DFT results

W3GeSi2 (space group P4/mmm) was studied in LAK, where its density of states N(E) averaged over approximately E_F ± 0.2 eV equals 0.898 states/eV per atom. Within HISS, T′-La2CuO4 (biaxially strained by +3% in the (110) plane, cell otherwise fixed) is found to have a density of states N(E) averaged over approximately E_F ± 0.2 eV of 0.084 states/eV per atom, a strain energy of 26.01 meV per atom and an average in-plane stress (tensile positive) of 9.148 GPa. BaAg2InSn (space group Imm2) was studied in HSEsol, where its density of states N(E) averaged over approximately E_F ± 0.2 eV equals 0.360 states/eV per atom. NbPtCu4 (space group F-43m) (+0.8% biaxial strain in the (110) plane) was studied in r2SCAN, where its density of states N(E) averaged over approximately E_F ± 0.2 eV equals 0.576 states/eV per atom, its strain energy equals 1.763 meV per atom and its average in-plane stress (tensile positive) equals 2.705 GPa. Within HSE06, Ba4CuZn (space group P4/mmm) is found to have a density of states N(E) averaged over approximately E_F ± 0.2 eV of 1.041 states/eV per atom, an arithmetic mean of the Voigt and Reuss shear moduli of 9.78 GPa, an E_VRH of 23.92 GPa, a stiffness matrix element C11 of 34.35 GPa, a stiffness matrix element C12 of 4.32 GPa and a stiffness matrix element C13 of 5.88 GPa. In2B3Sb5 (space group R3m) was studied in r2SCAN (remark: doubtful), where its density of states N(E) averaged over approximately E_F ± 0.2 eV equals 0.397 states/eV per atom. Within r2SCAN, Cu2IrAg (space group Pmmm) (at the lattice parameters of Ru2IrAg) is found to have a density of states N(E) averaged over approximately E_F ± 0.2 eV of 0.817 states/eV per atom, an avg. Fermi velocity v_F of 3.759 10⁵ m/s, a polarization-averaged intraband plasma energy of 5.383 eV and a directionally averaged resistivity–mean free path product of 8.449 10⁻¹⁶ Ω m². VO (space group P4/nmm) (applied [100]–[001] shear of +0.75%) was studied in PBEsol, where its density of states N(E) averaged over approximately E_F ± 0.2 eV equals 0.721 states/eV per atom, its avg. Fermi velocity v_F equals 3.555 10⁵ m/s, its strain energy equals 0.026 meV per atom and its tangential stress equals 0.165 GPa. PdAu2AgIn (space group P3m1) was studied in PBEsol, where its density of states N(E) averaged over approximately E_F ± 0.2 eV equals 0.342 states/eV per atom. Ta2Mn (space group P21/m) was studied in rev-vdW-DF2, where its density of states N(E) averaged over approximately E_F ± 0.2 eV equals 0.956 states/eV per atom. NbCu4 (space group I4/m) was studied in PBEsol, where its density of states N(E) averaged over approximately E_F ± 0.2 eV equals 0.655 states/eV per atom, its stiffness matrix element C11 equals 235.5 GPa, its stiffness matrix element C12 equals 161.3 GPa, its stiffness matrix element C13 equals 142.2 GPa, its stiffness matrix element C33 equals 243.3 GPa and its stiffness matrix element C44 equals 48.33 GPa. Within PBEsol, Nb3Co2Al3 (space group P-62m) (at the lattice parameters of Nb3Co2In3) is found to have a density of states N(E) averaged over approximately E_F ± 0.2 eV of 0.651 states/eV per atom, a spin polarization P close to the Fermi level of -6.84 % and a largest local magnetic moment (spin contribution) of 0.761 Bohr magnetons. MgRh2Ga (space group Fm-3m) was studied in WC, where its density of states N(E) averaged over approximately E_F ± 0.2 eV equals 0.299 states/eV per atom and its avg. Fermi velocity v_F equals 7.590 10⁵ m/s. Ti6GaAs2 (space group P-62m) was studied in LDA, where its density of states N(E) averaged over approximately E_F ± 0.2 eV equals 0.408 states/eV per atom. Lu6AlGaN2 (space group Fm-3m) was studied in HSE06, where its density of states N(E) averaged over approximately E_F ± 0.2 eV equals 0.336 states/eV per atom, its arithmetic mean of the Voigt and Reuss shear moduli equals 80.65 GPa, its E_VRH equals 191.8 GPa, its stiffness matrix element C11 equals 219.8 GPa, its stiffness matrix element C12 equals 44.25 GPa and its stiffness matrix element C44 equals 76.22 GPa. Hf2TiCN (space group R3m) was studied in SCAN, where its density of states N(E) averaged over approximately E_F ± 0.2 eV equals 0.626 states/eV per atom. V3C2 (space group R-3c) was studied in vdW-DF3-opt2, where its density of states N(E) averaged over approximately E_F ± 0.2 eV equals 0.667 states/eV per atom. ReGa (space group P213) was studied in r2SCAN, where its density of states N(E) averaged over approximately E_F ± 0.2 eV equals 0.777 states/eV per atom. V6WSn (space group Pm-3) (at the lattice parameters of V6WGe) was studied in HSE06, where its density of states N(E) averaged over approximately E_F ± 0.2 eV equals 0.508 states/eV per atom. Within HISS, PdCuSb2 (space group P-3m1) is found to have a density of states N(E) averaged over approximately E_F ± 0.2 eV of 0.302 states/eV per atom. Within LAK, Mn2Fe7 (space group P-31m) (remark: not the ground state; doubtful) is found to have a density of states N(E) averaged over approximately E_F ± 0.2 eV of 1.555 states/eV per atom. Within r2SCAN, HfTaAsP (space group P-6m2) is found to have a density of states N(E) averaged over approximately E_F ± 0.2 eV of 0.398 states/eV per atom. CdSiN2 (space group I-4m2) (at the lattice parameters of CdCN2) was studied in LDA, where its density of states N(E) averaged over approximately E_F ± 0.2 eV equals 0.087 states/eV per atom. SrCdAgSn2 (space group I-4m2) was studied in WC, where its density of states N(E) averaged over approximately E_F ± 0.2 eV equals 0.218 states/eV per atom.